{"formula": "Ta2Nb3P5", "sg": "P-6m2", "case": "neutral P vacancy (site 2 of 3), 30-atom cell, from the pure elements", "xc": "PET-OMAD-S (machine-learned potential)", "defect formation energy [eV]": 4.28}
{"formula": "GeSi5N8", "sg": "I-4", "case": "neutral N-site vacancy (next to 1 Ge and 2 Si), 28-atom cell, chemical potentials of the pure elements", "xc": "DFT-PBE", "defect formation energy [eV]": 3.96}
{"formula": "hexagonal close-packed yttrium", "case": "neutral Y interstitial, 36-atom cell, chemical potentials of the pure elements", "xc": "MEAM (force field)", "defect formation energy [eV]": 3.47}
{"formula": "Ga3AsSb2", "sg": "P3m1", "case": "neutral interstitial H atom, 24-atom cell, chemical potentials of the pure elements", "xc": "DFT-PBEsol", "defect formation energy [eV]": 1.21}
{"formula": "TaCuAl", "sg": "Amm2", "case": "neutral Ta-site vacancy (next to 5 Al, 7 Cu and 4 Ta), 36-atom cell, chemical potentials of the pure elements", "xc": "DFT-PBEsol", "defect formation energy [eV]": 3.11}
{"formula": "K3TaNb2O9", "sg": "P4mm", "case": "neutral K-site vacancy (site 1 of 3), 30-atom cell, chemical potentials of the pure elements", "xc": "SevenNet-l3i5 (machine-learned potential)", "defect formation energy [eV]": 4.04}
{"formula": "Ge7Si", "sg": "Amm2", "case": "neutral Ge vacancy (site 2 of 5), 32-atom cell, Ge-rich", "xc": "DFT-PBE", "remark": "doubtful", "defect formation energy [eV]": 2.26}
{"formula": "CdHgSe2", "sg": "P1", "case": "neutral Se vacancy (site 4 of 6), 24-atom cell, from the pure elements", "xc": "MACE-MPA-0 (machine-learned potential)", "defect formation energy [eV]": 1.40}
{"formula": "Na3LiAl4O8", "sg": "C2", "case": "neutral Al vacancy (site 1 of 3), 32-atom cell, from the pure elements", "xc": "DFT-r2SCAN", "defect formation energy [eV]": 12.98}
{"formula": "Sn3Ge4Si3", "sg": "P1", "case": "neutral Ge-site vacancy (next to 2 Ge, 1 Si and 1 Sn), 30-atom cell, chemical potentials of the pure elements", "xc": "DFT-r2SCAN", "remark": "doubtful: a label or description may not fit the structure that was computed", "defect formation energy [eV]": 2.03}
{"formula": "TiNb4CN4", "sg": "C2/m", "case": "neutral Nb-site vacancy (next to 2 C and 4 N), 30-atom cell, chemical potentials of the pure elements", "xc": "DFT-PBEsol", "defect formation energy [eV]": 2.00}
{"formula": "NbWSe4", "sg": "P-6m2", "case": "neutral Se vacancy (next to 3 Nb), 24-atom cell, from the pure elements", "xc": "PET-OMAD-S (machine-learned potential)", "remark": "doubtful: it includes the strain energy of another functional's geometry", "defect formation energy [eV]": 2.64}
{"formula": "SrMg2Sb2", "sg": "P-3m1", "case": "neutral Sr vacancy, 30-atom cell, from the pure elements", "xc": "r2SCAN+rVV10", "remark": "doubtful: it includes the strain energy of another functional's geometry", "defect formation energy [eV]": 4.88}
{"formula": "R8 Ge", "sg": "R-3", "case": "neutral Ge interstitial, 32-atom cell, from the pure elements", "xc": "DFT-PBE", "remark": "doubtful: it includes the strain energy of another functional's geometry", "defect formation energy [eV]": 2.92}
{"formula": "LaAlSi", "sg": "I41md", "case": "neutral Si-on-Al antisite, 30-atom cell, from the pure elements", "xc": "DFT-r2SCAN", "defect formation energy [eV]": 0.35}
{"formula": "CaCH2O3Cl", "sg": "C2/m", "case": "neutral Li interstitial, 32-atom cell, from the pure elements", "xc": "PBE+D3", "remark": "doubtful: it includes the strain energy of another functional's geometry", "defect formation energy [eV]": -0.50}
{"formula": "MoVSeTe3", "sg": "P3m1", "case": "neutral Mo-on-Te antisite (site 3 of 3), 24-atom cell, chemical potentials of the pure elements", "xc": "PET-OMat-S (machine-learned potential)", "remark": "doubtful: it includes the strain energy of another functional's geometry", "defect formation energy [eV]": 3.86}
{"formula": "NaZnAs", "sg": "P4/nmm", "case": "neutral Zn interstitial, 24-atom cell, chemical potentials of the pure elements", "xc": "SevenNet-l3i5 (machine-learned potential)", "defect formation energy [eV]": 1.80}
{"formula": "AgCuIn2Se4", "sg": "I-4", "case": "neutral Ag-site vacancy, 32-atom cell, chemical potentials of the pure elements", "xc": "DFT-PBE", "defect formation energy [eV]": 0.63}
{"formula": "MgZnO2", "sg": "P3m1", "case": "neutral O-site vacancy (site 6 of 6), 36-atom cell, chemical potentials of the pure elements", "xc": "SevenNet-0 (machine-learned potential)", "defect formation energy [eV]": 4.87}
{"formula": "W4Se7Te", "sg": "Pm", "case": "neutral Se-site vacancy (site 4 of 7), 24-atom cell, chemical potentials of the pure elements", "xc": "rSCAN", "remark": "doubtful: it includes the strain energy of another functional's geometry", "defect formation energy [eV]": 3.14}
{"formula": "Al8Se5S3", "sg": "P3m1", "case": "neutral Se-site vacancy (site 5 of 5), 48-atom cell, chemical potentials of the pure elements", "xc": "PET-OMat-S+D3(BJ) (machine-learned potential)", "defect formation energy [eV]": 3.09}
{"formula": "GaAlAs2", "sg": "Cm", "case": "neutral Al-on-Ga antisite (site 1 of 2), 32-atom cell, chemical potentials of the pure elements", "xc": "DFT-PBE", "remark": "doubtful: it includes the strain energy of another functional's geometry", "defect formation energy [eV]": -0.31}
{"formula": "boron subphosphide", "sg": "R-3m", "case": "neutral B-site vacancy (next to 6 B), 28-site supercell, μ_P at the P-rich limit", "xc": "DFT-PBE", "defect formation energy [eV]": 4.53}
{"formula": "Ta3TiC4", "sg": "Pm-3m", "case": "neutral Ti vacancy, 32-atom cell, from the pure elements", "xc": "DFT-PBE", "defect formation energy [eV]": 4.92}
{"formula": "In2GaSb3", "sg": "P3m1", "case": "neutral In-on-Sb antisite (next to 4 In), 24-atom cell, chemical potentials of the pure elements", "xc": "DFT-r2SCAN", "defect formation energy [eV]": 1.41}
{"formula": "Ge7SeTe6", "sg": "R3", "case": "neutral Ge-on-Te antisite (site 2 of 2), 28-atom cell, chemical potentials of the pure elements", "xc": "DFT-PBEsol", "remark": "doubtful", "defect formation energy [eV]": 0.99}
{"formula": "WC-type tantalum nitride", "case": "neutral Ta-site vacancy, 36-site supercell, μ_N at the N-rich limit", "xc": "DFT-PBEsol", "defect formation energy [eV]": 1.09}
{"formula": "Li5TiP3", "sg": "P-1", "case": "neutral Li-on-Ti antisite, 36-atom cell, chemical potentials of the pure elements", "xc": "PET-OMat-S+D3(BJ) (machine-learned potential)", "defect formation energy [eV]": 3.36}
{"formula": "MoB2", "sg": "P63/mmc", "case": "neutral Mo vacancy, 48-atom cell, B-rich", "xc": "rev-vdW-DF2", "remark": "doubtful: it includes the strain energy of another functional's geometry", "defect formation energy [eV]": 1.90}
{"formula": "PtPd2Ni3Si3", "sg": "Amm2", "case": "neutral Ni vacancy (site 1 of 2), 36-atom cell, from the pure elements", "xc": "DFT-PBEsol", "defect formation energy [eV]": 1.37}
{"formula": "Cd4S2SeTe", "sg": "R3m", "case": "neutral Se-on-S antisite (site 2 of 2), 32-atom cell, chemical potentials of the pure elements", "xc": "DFT-PBEsol", "defect formation energy [eV]": 0.10}